DFT results

Rb₃CoO₂ (Pnma) by r²SCAN -> per-atom electron population of the occupied Rb(4p) states 5.9, VBM-referenced center of mass of the occupied Rb 4p partial DOS -12.32 eV, per-atom electron population of the occupied Co(3d) states 7.5, VBM-referenced center of mass of the occupied Co 3d partial DOS -1.66 eV, per-atom electron population of the occupied O(2p) states 5.2, VBM-referenced center of mass of the occupied O 2p partial DOS -3.27 eV
Hf₂FeCoIr₂In₂ (P-4m2) by r²SCAN -> per-atom electron population of the occupied Ir(5d) states 8.0, mean energy of the filled iridium 5d states measured from the Fermi level -2.96 eV, per-atom electron population of the occupied In(5s) states 1.1, mean energy of the filled indium 5s states measured from the Fermi level -6.96 eV, per-atom electron population of the occupied In(5p) states 2.5, mean energy of the filled indium 5p states measured from the Fermi level -3.54 eV
ZnMn₃O₁₀ (P1) by r²SCAN+U+rVV10 -> per-atom electron population of the occupied Zn(3d) states 9.9, VBM-referenced center of mass of the occupied Zn 3d partial DOS -4.89 eV, per-atom electron population of the occupied Mn(3d) states 4.8, VBM-referenced center of mass of the occupied Mn 3d partial DOS -3.73 eV, per-atom electron population of the occupied O(2p) states 4.6, VBM-referenced center of mass of the occupied O 2p partial DOS -3.21 eV
PuS₃ (P2₁/m) by r²SCAN+rVV10 -> per-atom electron population of the occupied Pu(6d) states 2.4, per-atom electron population of the occupied Pu(5f) states 5.1, VBM-referenced center of mass of the occupied Pu 5f partial DOS -1.63 eV, per-atom electron population of the occupied S(3p) states 4.2, VBM-referenced center of mass of the occupied S 3p partial DOS -3.02 eV
Ca₅Sn₂Bi (I4/mcm) by r²SCAN -> per-atom electron population of the occupied Sn(5s) states 1.6, VBM-referenced center of mass of the occupied Sn 5s partial DOS -7.22 eV, per-atom electron population of the occupied Sn(5p) states 4.1, VBM-referenced center of mass of the occupied Sn 5p partial DOS -1.73 eV, per-atom electron population of the occupied Bi(6s) states 1.9, VBM-referenced center of mass of the occupied Bi 6s partial DOS -10.79 eV
Ba₄AsS₂ (Cmcm) by r²SCAN+rVV10 -> per-atom electron population of the occupied Ba(5p) states 6.0, VBM-referenced center of mass of the occupied Ba 5p partial DOS -14.19 eV, per-atom electron population of the occupied As(4s) states 1.8, VBM-referenced center of mass of the occupied As 4s partial DOS -9.71 eV, per-atom electron population of the occupied As(4p) states 4.9, VBM-referenced center of mass of the occupied As 4p partial DOS -1.76 eV
FeVSe₃ (P2₁) by r²SCAN+rVV10 -> per-atom electron population of the occupied Fe(3d) states 6.3, VBM-referenced center of mass of the occupied Fe 3d partial DOS -3.60 eV, per-atom electron population of the occupied V(3d) states 3.7, VBM-referenced center of mass of the occupied V 3d partial DOS -1.74 eV, per-atom electron population of the occupied Se(4p) states 4.6, VBM-referenced center of mass of the occupied Se 4p partial DOS -2.91 eV
K₆Co₃Cl₁₄ (P1) by r²SCAN+U+rVV10 -> per-atom electron population of the occupied K(3p) states 6.0, VBM-referenced center of mass of the occupied K 3p partial DOS -11.58 eV, per-atom electron population of the occupied Co(3d) states 7.0, VBM-referenced center of mass of the occupied Co 3d partial DOS -4.16 eV, per-atom electron population of the occupied Cl(3p) states 5.6, VBM-referenced center of mass of the occupied Cl 3p partial DOS -1.77 eV
Ba5Si2Sb (I4/mcm) by r²SCAN -> per-atom electron population of the occupied Sb(5p) states 4.9, mean energy of the filled antimony 5p states measured from the Fermi level -2.15 eV